Calculated properties

Nd1 O8 Rb1 W2 (C2/c) / r2SCAN shifted to the HSE06 gap (remark: 4f levels left out) / onset of direct absorption at 1 per μm: 5.39 eV / computed onset above band gap: 0.09 eV / onset of direct absorption at 10 per μm: 5.52 eV / direct absorption at 589 nm: 0.00 per μm / efficiency of an ideal solar cell 0.5 μm thick by direct absorption: 0.0 %
C16H16N2O2S2 (C2/c) / r2SCAN+rVV10 shifted to the HSE06 gap / onset of direct absorption at 1 per μm: 4.83 eV / computed onset above band gap: 0.02 eV / onset of direct absorption at 10 per μm: 4.85 eV / direct absorption at 589 nm: 0.00 per μm / efficiency of an ideal solar cell 0.5 μm thick by direct absorption: 0.0 %
Cl8 Li2 Pb1 U1 (P1̄) / r2SCAN+U shifted to the HSE06 gap / onset of direct absorption at 1 per μm: 3.85 eV / computed onset above band gap: 0.72 eV / onset of direct absorption at 10 per μm: 5.50 eV / direct absorption at 589 nm: 0.00 per μm / efficiency of an ideal solar cell 0.5 μm thick by direct absorption: 0.3 %
C₁₅H₁₆N₂ (P1̄) / r2SCAN+rVV10 shifted to the HSE06 gap / onset of direct absorption at 1 per μm: 3.92 eV / computed onset above band gap: 0.20 eV / onset of direct absorption at 10 per μm: 3.94 eV / direct absorption at 589 nm: 0.00 per μm / efficiency of an ideal solar cell 0.5 μm thick by direct absorption: 0.1 %
Ca1 Cl12 Mn5 (C2/m) / r2SCAN+U+rVV10 shifted to the HSE06 gap / onset of direct absorption at 1 per μm: 5.59 eV / computed onset above band gap: 0.82 eV / onset of direct absorption at 10 per μm: 6.57 eV / direct absorption at 589 nm: 0.00 per μm / efficiency of an ideal solar cell 0.5 μm thick by direct absorption: 0.0 %
P4O7 (P21/c) / r2SCAN+rVV10 shifted to the HSE06 gap / onset of direct absorption at 1 per μm: 5.31 eV / computed onset above band gap: 0.16 eV / onset of direct absorption at 10 per μm: 5.50 eV / direct absorption at 589 nm: 0.00 per μm / efficiency of an ideal solar cell 0.5 μm thick by direct absorption: 0.0 %
C20H24CuN18O8 (P-1) / r2SCAN+rVV10 shifted to the HSE06 gap / onset of direct absorption at 1 per μm: 5.82 eV / computed onset above band gap: 2.08 eV / onset of direct absorption at 10 per μm: 6.61 eV / direct absorption at 589 nm: 0.00 per μm / efficiency of an ideal solar cell 0.5 μm thick by direct absorption: 0.0 %
F6 Hg3 S2 Si1 (P3̄m1) / r2SCAN+rVV10 shifted to the HSE06 gap / onset of direct absorption at 1 per μm: 4.89 eV / computed onset above band gap: 0.50 eV / onset of direct absorption at 10 per μm: 5.28 eV / direct absorption at 589 nm: 0.00 per μm / efficiency of an ideal solar cell 0.5 μm thick by direct absorption: 0.0 %
C₇H₁₀N₂O₅ (P2₁) / r2SCAN+rVV10 shifted to the HSE06 gap / onset of direct absorption at 1 per μm: 5.91 eV / computed onset above band gap: 0.12 eV / onset of direct absorption at 10 per μm: 5.91 eV / direct absorption at 589 nm: 0.00 per μm / efficiency of an ideal solar cell 0.5 μm thick by direct absorption: 0.0 %
C₁₃H₁₀BrN₃O₃ (P1̄) / r2SCAN+rVV10 shifted to the HSE06 gap / onset of direct absorption at 1 per μm: 3.76 eV / computed onset above band gap: 0.13 eV / onset of direct absorption at 10 per μm: 3.97 eV / direct absorption at 589 nm: 0.00 per μm / efficiency of an ideal solar cell 0.5 μm thick by direct absorption: 0.4 %
CsKTcF6 (P-31c) / r2SCAN shifted to the HSE06 gap / onset of direct absorption at 1 per μm: 7.35 eV / computed onset above band gap: 2.81 eV / onset of direct absorption at 10 per μm: 7.73 eV / direct absorption at 589 nm: 0.00 per μm / efficiency of an ideal solar cell 0.5 μm thick by direct absorption: 0.0 %
Rb3SF (P4/mbm) / r2SCAN+rVV10 shifted to the HSE06 gap / onset of direct absorption at 1 per μm: 3.28 eV / computed onset above band gap: 0.04 eV / onset of direct absorption at 10 per μm: 4.44 eV / direct absorption at 589 nm: 0.00 per μm / efficiency of an ideal solar cell 0.5 μm thick by direct absorption: 2.3 %
Al1 O6 Pa1 V1 (P312) / r2SCAN shifted to the HSE06 gap / onset of direct absorption at 1 per μm: 2.91 eV / computed onset above band gap: 0.16 eV / onset of direct absorption at 10 per μm: 3.06 eV / direct absorption at 589 nm: 0.00 per μm / efficiency of an ideal solar cell 0.5 μm thick by direct absorption: 4.7 %
K1 Pr1 S4 Si1 (P2₁) / r2SCAN+rVV10 shifted to the HSE06 gap (remark: 4f levels left out) / onset of direct absorption at 1 per μm: 3.64 eV / computed onset above band gap: 0.09 eV / onset of direct absorption at 10 per μm: 4.38 eV / direct absorption at 589 nm: 0.00 per μm / efficiency of an ideal solar cell 0.5 μm thick by direct absorption: 0.6 %
O10 Pb2 Ta3 Tl1 (P4/mmm) / r2SCAN shifted to the HSE06 gap / onset of direct absorption at 1 per μm: 4.69 eV / computed onset above band gap: 1.61 eV / onset of direct absorption at 10 per μm: 4.99 eV / direct absorption at 589 nm: 0.00 per μm / efficiency of an ideal solar cell 0.5 μm thick by direct absorption: 0.0 %
C₁₄H₁₀Cl₂N₄ (C2/c) / r2SCAN+rVV10 shifted to the HSE06 gap / onset of direct absorption at 1 per μm: 3.61 eV / computed onset above band gap: 0.12 eV / onset of direct absorption at 10 per μm: 4.00 eV / direct absorption at 589 nm: 0.00 per μm / efficiency of an ideal solar cell 0.5 μm thick by direct absorption: 0.7 %
KNa4Cl5 (R-3m) / r2SCAN shifted to the HSE06 gap / onset of direct absorption at 1 per μm: 6.48 eV / computed onset above band gap: 0.03 eV / onset of direct absorption at 10 per μm: 7.16 eV / direct absorption at 589 nm: 0.00 per μm / efficiency of an ideal solar cell 0.5 μm thick by direct absorption: 0.0 %
LiTlCl4 (C2/m) / r2SCAN+rVV10 shifted to the HSE06 gap / onset of direct absorption at 1 per μm: 3.39 eV / computed onset above band gap: 0.14 eV / onset of direct absorption at 10 per μm: 3.98 eV / direct absorption at 589 nm: 0.00 per μm / efficiency of an ideal solar cell 0.5 μm thick by direct absorption: 1.7 %
F1 O2 Sb1 (Pnna) / r2SCAN shifted to the HSE06 gap / onset of direct absorption at 1 per μm: 3.79 eV / computed onset above band gap: 0.27 eV / onset of direct absorption at 10 per μm: 4.88 eV / direct absorption at 589 nm: 0.00 per μm / efficiency of an ideal solar cell 0.5 μm thick by direct absorption: 0.3 %
Cs4 Se4 U1 (I4̄2m) / r2SCAN+rVV10 shifted to the HSE06 gap / onset of direct absorption at 1 per μm: 3.28 eV / computed onset above band gap: 0.37 eV / onset of direct absorption at 10 per μm: 4.09 eV / direct absorption at 589 nm: 0.00 per μm / efficiency of an ideal solar cell 0.5 μm thick by direct absorption: 1.6 %
F11 Hf2 Na1 Zn1 (C2/m) / r2SCAN shifted to the HSE06 gap / onset of direct absorption at 1 per μm: 9.22 eV / computed onset above band gap: 0.31 eV / onset of direct absorption at 10 per μm: 10.00 eV / direct absorption at 589 nm: 0.00 per μm / efficiency of an ideal solar cell 0.5 μm thick by direct absorption: 0.0 %
Mg2 O6 Sn1 Zr1 (R3) / r2SCAN shifted to the HSE06 gap / onset of direct absorption at 1 per μm: 5.92 eV / computed onset above band gap: 0.09 eV / onset of direct absorption at 10 per μm: 6.14 eV / direct absorption at 589 nm: 0.00 per μm / efficiency of an ideal solar cell 0.5 μm thick by direct absorption: 0.0 %
lead scandium antimonate (C2/c) / r2SCAN shifted to the HSE06 gap / onset of direct absorption at 1 per μm: 3.93 eV / computed onset above band gap: 0.05 eV / onset of direct absorption at 10 per μm: 4.72 eV / direct absorption at 589 nm: 0.00 per μm / efficiency of an ideal solar cell 0.5 μm thick by direct absorption: 0.1 %
K2TlCd2F7 (I4/mmm) / r2SCAN shifted to the HSE06 gap / onset of direct absorption at 1 per μm: 6.36 eV / computed onset above band gap: 0.59 eV / onset of direct absorption at 10 per μm: 6.42 eV / direct absorption at 589 nm: 0.00 per μm / efficiency of an ideal solar cell 0.5 μm thick by direct absorption: 0.0 %
Au1 Br4 K5 (C2/m) / r2SCAN+rVV10 shifted to the HSE06 gap / onset of direct absorption at 1 per μm: 4.00 eV / computed onset above band gap: 0.00 eV / onset of direct absorption at 10 per μm: 4.00 eV / direct absorption at 589 nm: 0.00 per μm / efficiency of an ideal solar cell 0.5 μm thick by direct absorption: 0.0 %
Ca1 Cl1 Fe1 O2 (C2/m) / r2SCAN+U shifted to the HSE06 gap / onset of direct absorption at 1 per μm: 3.76 eV / computed onset above band gap: 0.03 eV / onset of direct absorption at 10 per μm: 3.96 eV / direct absorption at 589 nm: 0.00 per μm / efficiency of an ideal solar cell 0.5 μm thick by direct absorption: 0.4 %
O9 Ta3 Y1 (P1) / r2SCAN shifted to the HSE06 gap / onset of direct absorption at 1 per μm: 4.77 eV / computed onset above band gap: 0.24 eV / onset of direct absorption at 10 per μm: 5.08 eV / direct absorption at 589 nm: 0.00 per μm / efficiency of an ideal solar cell 0.5 μm thick by direct absorption: 0.0 %
Br4 Ra1 Sr1 (R3̄m) / r2SCAN+rVV10 shifted to the HSE06 gap / onset of direct absorption at 1 per μm: 5.66 eV / computed onset above band gap: 0.36 eV / onset of direct absorption at 10 per μm: 6.29 eV / direct absorption at 589 nm: 0.00 per μm / efficiency of an ideal solar cell 0.5 μm thick by direct absorption: 0.0 %
As1 O8 P2 Rb1 (P3̄) / r2SCAN shifted to the HSE06 gap / onset of direct absorption at 1 per μm: 5.77 eV / computed onset above band gap: 0.29 eV / onset of direct absorption at 10 per μm: 5.92 eV / direct absorption at 589 nm: 0.00 per μm / efficiency of an ideal solar cell 0.5 μm thick by direct absorption: 0.0 %
Cd3 Na3 O8 Re1 (R3̄m) / r2SCAN shifted to the HSE06 gap / onset of direct absorption at 1 per μm: 2.99 eV / computed onset above band gap: 0.15 eV / onset of direct absorption at 10 per μm: 3.25 eV / direct absorption at 589 nm: 0.00 per μm / efficiency of an ideal solar cell 0.5 μm thick by direct absorption: 4.5 %
Ca2 K1 Np1 O6 (R3) / r2SCAN shifted to the HSE06 gap with spin–orbit coupling / onset of direct absorption at 1 per μm: 2.98 eV / computed onset above band gap: 0.03 eV / onset of direct absorption at 10 per μm: 4.66 eV / direct absorption at 589 nm: 0.00 per μm / efficiency of an ideal solar cell 0.5 μm thick by direct absorption: 4.0 %
Cd1 Cl5 Cs1 Rb2 (I4/mcm) / r2SCAN+rVV10 shifted to the HSE06 gap / onset of direct absorption at 1 per μm: 4.95 eV / computed onset above band gap: 0.12 eV / onset of direct absorption at 10 per μm: 6.43 eV / direct absorption at 589 nm: 0.00 per μm / efficiency of an ideal solar cell 0.5 μm thick by direct absorption: 0.0 %